## reaction Ru(hfac)2(CO)2* → Ru(hfac)(CO)2* + hfac* on Ru(0001) precovered with 23.9 B per nm², 1.59 nm² cell, hfac: hexafluoroacetylacetonate
rev-vdW-DF2 results
remark: this method missed its lab check on clean surfaces' barriers; the surface itself rearranges; the search may have missed a lower arrangement of the layer; the clean surface was searched harder than the layer; only an estimate, as no saddle converged; the clean surface's value is doubtful; it binds differently on the clean surface
transition-state destabilisation relative to the clean surface, both energies referenced to the gas (positive = less stable): 2.17 eV

## reaction MoCp2Cl2* + Al* → MoCp2Cl* + AlCl* on Mo(110) precovered with 14.3 Al per nm², 1.75 nm² cell
r2SCAN+rVV10//rev-vdW-DF2 results
remark: the same calculation in rev-vdW-DF2 missed its lab check on clean surfaces' barriers; the barrier may be too high, as the path starts above the reactants' lowest state; a lower path, on which other bonds change too, may exist; it binds differently on the clean surface; the clean surface's cell may differ in width
transition-state destabilisation relative to the clean surface, both energies referenced to the gas (positive = less stable): 2.83 eV

## bond cleavage in CH₃CH₂OH* to yield CH₃CH₂O* and H* on Ir(111) with an acetylacetonate adlayer of 3.1 ligands nm⁻², 1.61 nm² cell, acac: acetylacetonate
RPBE//rev-vdW-DF2 results
remark: the layer has a lower arrangement that the search missed; the layer rearranges into a lower form than its reference; the search may have missed a lower arrangement of the layer; the clean surface's cell may differ in width
transition-state destabilisation relative to the clean surface, both energies referenced to the gas (positive = less stable): 1.20 eV

## reaction Ni(EtCp)2* → Ni(EtCp)* + (EtCp)* on Al/Ni-terminated NiAl(110) precovered with 12.2 Al per nm², 1.64 nm² cell
RPBE//rev-vdW-DF2 results
remark: DFT didn't follow the whole path; it binds differently on the clean surface; the clean surface's value is doubtful
transition-state destabilisation relative to the clean surface, both energies referenced to the gas (positive = less stable): -0.45 eV

## reaction Ni(CH2CHCH2)(Cp)* → Ni(cyclo[CCHCHCHCH])(CH2CHCH2)* + H* on Ni/Si-terminated NiSi(111) precovered with 7.8 Ni per nm², 1.16 nm² cell
optB88-vdW//rev-vdW-DF2 results
remark: the same calculation in rev-vdW-DF2 missed its lab check on clean surfaces' barriers; it binds differently on the clean surface
transition-state destabilisation relative to the clean surface, both energies referenced to the gas (positive = less stable): -1.87 eV

## the reaction Rh(cod)(Cp)* → Rh(Cp)* + cod* on Rh(111) precovered with 7.6 CO per nm², 1.57 nm² cell, cod: 1,5-cyclooctadiene
r2SCAN+rVV10//rev-vdW-DF2 results
remark: the same calculation in rev-vdW-DF2 missed its lab check on clean surfaces' barriers; the barrier may be too high, as the path starts above the reactants' lowest state; DFT didn't follow the whole path; the slab's lower magnetic state isn't used; the clean surface's value is doubtful
transition-state destabilisation relative to the clean surface, both energies referenced to the gas (positive = less stable): -0.54 eV

## reaction AlH(CH3)2* → Al(CH3)2* + H* on Al-terminated θ-CuAl2(001) precovered with 1.1 iPr-amd per nm², 1.83 nm² cell, iPr-amd: N,N'-diisopropylacetamidinate
RPBE//rev-vdW-DF2 results
remark: the clean surface's cell may differ in width
transition-state destabilisation relative to the clean surface, both energies referenced to the gas (positive = less stable): 0.43 eV

## reaction ScCp2Cl* → ScCpCl* + (Cp)* on Al/Sc-terminated Al3Sc(111) precovered with 3.4 CH3CH(CH2)CH3 per nm², 2.03 nm² cell
rev-vdW-DF2 results
remark: this method missed its lab check on clean surfaces' barriers; DFT didn't follow the whole path; it binds differently on the clean surface; the clean surface's value is doubtful
transition-state destabilisation relative to the clean surface, both energies referenced to the gas (positive = less stable): 3.23 eV

## decomposition of SiH₃N(CH₃)₂* to SiH₂N(CH₃)₂* + H* over silicon-terminated Mo₃Si(110) with preadsorbed chlorine (8.9 atoms/nm²), 1.35 nm² cell
optB88-vdW//rev-vdW-DF2 results
remark: the same calculation in rev-vdW-DF2 missed its lab check on clean surfaces' barriers; the layer rearranges into a higher form than its reference, and a lower one may exist; it binds differently on the clean surface
transition-state destabilisation relative to the clean surface, both energies referenced to the gas (positive = less stable): 3.27 eV